DFT results

r2SCAN meta-GGA predicts that monoclinic Sc2V4Ga3N3 (#15) has a mean atoms-in-molecules (AIM) basin volume for Sc of 10.4 Å3, a mean atoms-in-molecules (AIM) basin volume for V of 9.9 Å3, a mean atoms-in-molecules (AIM) basin volume for Ga of 19.8 Å3 and a mean atoms-in-molecules (AIM) basin volume for N of 10.9 Å3.

r2SCAN meta-GGA predicts that Mg3Ag4Sn2 (C2/m) has a mean atoms-in-molecules (AIM) basin volume for Mg of 7.6 Å3, a mean atoms-in-molecules (AIM) basin volume for Ag of 27.3 Å3 and a mean atoms-in-molecules (AIM) basin volume for Sn of 28.8 Å3.

r2SCAN meta-GGA gives tetragonal KTl2InF6 (#87) a mean atoms-in-molecules (AIM) basin volume for K of 18.0 Å3, a mean atoms-in-molecules (AIM) basin volume for Tl of 30.3 Å3, a mean atoms-in-molecules (AIM) basin volume for In of 11.0 Å3 and a mean atoms-in-molecules (AIM) basin volume for F of 15.8 Å3.

r2SCAN+U gives cubic Cs2NaFeF6 (#225) a mean atoms-in-molecules (AIM) basin volume for Cs of 30.6 Å3, a mean atoms-in-molecules (AIM) basin volume for Na of 8.7 Å3, a mean atoms-in-molecules (AIM) basin volume for Fe of 7.3 Å3 and a mean atoms-in-molecules (AIM) basin volume for F of 14.8 Å3.

r2SCAN meta-GGA gives tetragonal LaCu2Ge2 (#129) a mean atoms-in-molecules (AIM) basin volume for La of 21.4 Å3, a mean atoms-in-molecules (AIM) basin volume for Cu of 14.8 Å3 and a mean atoms-in-molecules (AIM) basin volume for Ge of 19.7 Å3.

r2SCAN meta-GGA gives tetragonal SrCu2BSe4 (#121) a mean atoms-in-molecules (AIM) basin volume for Sr of 18.2 Å3, a mean atoms-in-molecules (AIM) basin volume for Cu of 15.3 Å3, a mean atoms-in-molecules (AIM) basin volume for B of 6.4 Å3 and a mean atoms-in-molecules (AIM) basin volume for Se of 26.9 Å3.

r2SCAN meta-GGA predicts that tetragonal Y2Ir4AlGe3 (#115) has a mean atoms-in-molecules (AIM) basin volume for Y of 14.9 Å3, a mean atoms-in-molecules (AIM) basin volume for Ir of 24.2 Å3, a mean atoms-in-molecules (AIM) basin volume for Al of 6.2 Å3 and a mean atoms-in-molecules (AIM) basin volume for Ge of 14.6 Å3.

r2SCAN meta-GGA gives cubic K10SrSn12 (#217) a mean atoms-in-molecules (AIM) basin volume for K of 26.5 Å3, a mean atoms-in-molecules (AIM) basin volume for Sr of 20.1 Å3 and a mean atoms-in-molecules (AIM) basin volume for Sn of 50.1 Å3.

r2SCAN meta-GGA gives ScMg2Pt3 (P4/mmm) a mean atoms-in-molecules (AIM) basin volume for Sc of 9.6 Å3, a mean atoms-in-molecules (AIM) basin volume for Mg of 5.2 Å3 and a mean atoms-in-molecules (AIM) basin volume for Pt of 25.8 Å3.

r2SCAN meta-GGA predicts that orthorhombic BiCuZrS4 (#74) has a mean atoms-in-molecules (AIM) basin volume for Bi of 20.7 Å3, a mean atoms-in-molecules (AIM) basin volume for Cu of 15.2 Å3, a mean atoms-in-molecules (AIM) basin volume for Zr of 12.8 Å3 and a mean atoms-in-molecules (AIM) basin volume for S of 26.9 Å3.

r2SCAN meta-GGA predicts that La2AuZnGe2 (Pmm2) has a mean atoms-in-molecules (AIM) basin volume for La of 23.1 Å3, a mean atoms-in-molecules (AIM) basin volume for Au of 27.0 Å3, a mean atoms-in-molecules (AIM) basin volume for Zn of 19.9 Å3 and a mean atoms-in-molecules (AIM) basin volume for Ge of 24.7 Å3.

r2SCAN meta-GGA gives tetragonal Sc2RuSnC (#123) a mean atoms-in-molecules (AIM) basin volume for Sc of 10.7 Å3, a mean atoms-in-molecules (AIM) basin volume for Ru of 20.2 Å3, a mean atoms-in-molecules (AIM) basin volume for Sn of 29.2 Å3 and a mean atoms-in-molecules (AIM) basin volume for C of 12.3 Å3.

r2SCAN meta-GGA gives rhombohedral Ag4InF8 (#166) a mean atoms-in-molecules (AIM) basin volume for Ag of 18.5 Å3, a mean atoms-in-molecules (AIM) basin volume for In of 11.4 Å3 and a mean atoms-in-molecules (AIM) basin volume for F of 15.2 Å3.

r2SCAN meta-GGA gives monoclinic La2RhAgIn (#11) a mean atoms-in-molecules (AIM) basin volume for La of 24.8 Å3, a mean atoms-in-molecules (AIM) basin volume for Rh of 24.6 Å3, a mean atoms-in-molecules (AIM) basin volume for Ag of 30.7 Å3 and a mean atoms-in-molecules (AIM) basin volume for In of 25.9 Å3.

r2SCAN meta-GGA predicts that orthorhombic Sc11Mg9Pt4 (#65) has a mean atoms-in-molecules (AIM) basin volume for Sc of 15.4 Å3, a mean atoms-in-molecules (AIM) basin volume for Mg of 19.8 Å3 and a mean atoms-in-molecules (AIM) basin volume for Pt of 38.4 Å3.

r2SCAN meta-GGA gives orthorhombic NiPt6Zn5 (#71) a mean atoms-in-molecules (AIM) basin volume for Ni of 10.3 Å3, a mean atoms-in-molecules (AIM) basin volume for Pt of 17.9 Å3 and a mean atoms-in-molecules (AIM) basin volume for Zn of 10.0 Å3.

r2SCAN meta-GGA gives Ni2PdGa (P4/mmm) a mean atoms-in-molecules (AIM) basin volume for Ni of 11.4 Å3, a mean atoms-in-molecules (AIM) basin volume for Pd of 15.4 Å3 and a mean atoms-in-molecules (AIM) basin volume for Ga of 11.3 Å3.

r2SCAN+rVV10 gives monoclinic Ba4AsPI2 (#10) a mean atoms-in-molecules (AIM) basin volume for Ba of 30.4 Å3, a mean atoms-in-molecules (AIM) basin volume for As of 47.5 Å3, a mean atoms-in-molecules (AIM) basin volume for P of 45.0 Å3 and a mean atoms-in-molecules (AIM) basin volume for I of 55.3 Å3.

r2SCAN+U predicts that triclinic Co2Fe3Sn(PO4)6 (#1) has a mean atoms-in-molecules (AIM) basin volume for Co of 10.2 Å3, a mean atoms-in-molecules (AIM) basin volume for Fe of 7.5 Å3, a mean atoms-in-molecules (AIM) basin volume for Sn of 9.5 Å3, a mean atoms-in-molecules (AIM) basin volume for P of 2.8 Å3 and a mean atoms-in-molecules (AIM) basin volume for O of 15.1 Å3.

r2SCAN meta-GGA gives Cr4Ga2CN (P-3m1) a mean atoms-in-molecules (AIM) basin volume for Cr of 9.9 Å3, a mean atoms-in-molecules (AIM) basin volume for Ga of 16.9 Å3, a mean atoms-in-molecules (AIM) basin volume for C of 10.0 Å3 and a mean atoms-in-molecules (AIM) basin volume for N of 9.8 Å3.

r2SCAN meta-GGA gives hexagonal ScAgIn (#187) a mean atoms-in-molecules (AIM) basin volume for Sc of 13.1 Å3, a mean atoms-in-molecules (AIM) basin volume for Ag of 23.9 Å3 and a mean atoms-in-molecules (AIM) basin volume for In of 25.5 Å3.

r2SCAN meta-GGA predicts that CrU2S6 (P21/c) has a mean atoms-in-molecules (AIM) basin volume for Cr of 9.2 Å3, a mean atoms-in-molecules (AIM) basin volume for U of 18.2 Å3 and a mean atoms-in-molecules (AIM) basin volume for S of 22.9 Å3.

r2SCAN meta-GGA predicts that rhombohedral RbK2(CO3)2 (#166) has a mean atoms-in-molecules (AIM) basin volume for Rb of 26.6 Å3, a mean atoms-in-molecules (AIM) basin volume for K of 19.1 Å3, a mean atoms-in-molecules (AIM) basin volume for C of 3.1 Å3 and a mean atoms-in-molecules (AIM) basin volume for O of 16.9 Å3.

r2SCAN meta-GGA gives Mg2Sb (P4/nmm) a mean atoms-in-molecules (AIM) basin volume for Mg of 8.8 Å3 and a mean atoms-in-molecules (AIM) basin volume for Sb of 54.3 Å3.

r2SCAN meta-GGA gives monoclinic SrCuIn (#12) a mean atoms-in-molecules (AIM) basin volume for Sr of 21.5 Å3, a mean atoms-in-molecules (AIM) basin volume for Cu of 22.1 Å3 and a mean atoms-in-molecules (AIM) basin volume for In of 34.5 Å3.

r2SCAN+U predicts that monoclinic Zn4MnO5 (#8) has a mean atoms-in-molecules (AIM) basin volume for Zn of 10.6 Å3, a mean atoms-in-molecules (AIM) basin volume for Mn of 11.6 Å3 and a mean atoms-in-molecules (AIM) basin volume for O of 13.4 Å3.

r2SCAN+rVV10 predicts that TlAlThS4 (P21/m) has a mean atoms-in-molecules (AIM) basin volume for Tl of 30.9 Å3, a mean atoms-in-molecules (AIM) basin volume for Al of 4.8 Å3, a mean atoms-in-molecules (AIM) basin volume for Th of 20.7 Å3 and a mean atoms-in-molecules (AIM) basin volume for S of 30.2 Å3.

r2SCAN meta-GGA predicts that monoclinic La3Mg2Ge4 (#12) has a mean atoms-in-molecules (AIM) basin volume for La of 24.6 Å3, a mean atoms-in-molecules (AIM) basin volume for Mg of 6.9 Å3 and a mean atoms-in-molecules (AIM) basin volume for Ge of 33.4 Å3.

r2SCAN meta-GGA gives rhombohedral Ti2Mn3Co (#166) a mean atoms-in-molecules (AIM) basin volume for Ti of 11.8 Å3, a mean atoms-in-molecules (AIM) basin volume for Mn of 15.1 Å3 and a mean atoms-in-molecules (AIM) basin volume for Co of 15.9 Å3.

r2SCAN meta-GGA gives trigonal BaSb(PO4)2 (#147) a mean atoms-in-molecules (AIM) basin volume for Ba of 24.6 Å3, a mean atoms-in-molecules (AIM) basin volume for Sb of 12.0 Å3, a mean atoms-in-molecules (AIM) basin volume for P of 2.9 Å3 and a mean atoms-in-molecules (AIM) basin volume for O of 15.8 Å3.

r2SCAN meta-GGA gives trigonal Ba6NiAg (#163) a mean atoms-in-molecules (AIM) basin volume for Ba of 52.2 Å3, a mean atoms-in-molecules (AIM) basin volume for Ni of 48.7 Å3 and a mean atoms-in-molecules (AIM) basin volume for Ag of 55.5 Å3.

r2SCAN+rVV10 predicts that tetragonal BiGa2Te4 (#87) has a mean atoms-in-molecules (AIM) basin volume for Bi of 36.0 Å3, a mean atoms-in-molecules (AIM) basin volume for Ga of 16.8 Å3 and a mean atoms-in-molecules (AIM) basin volume for Te of 39.5 Å3.